According to r²SCAN+rVV10, oxygen atom bound to the bare copper(100) surface (0.99/nm² coverage) has a length of the shortest adsorbate-to-surface O-Cu bond of 1.96 Å.